{"formula": "amorphous-phase InGaZnO4", "case": "Zn atom (neighbours O at 2.03, 2.04, 2.07 and 2.22 Å; H at 1.71 Å; nearest metal Zn at 3.08 Å; 1.71 Å from the defect) at interstitial H (charge -1; as H on metal; nearest metals Zn at 1.7 Å, In at 1.9 Å, Zn at 2.6 Å, Zn at 3.4 Å and Ga at 3.4 Å)", "xc": "LAK on r2SCAN geometries", "remark": "such values missed their lab check; a learned potential made the glass; usually not the lowest form at this charge", "QCC C_Q for Zn-67 [MHz]": 10.0, "EFG asymmetry parameter η": 0.52}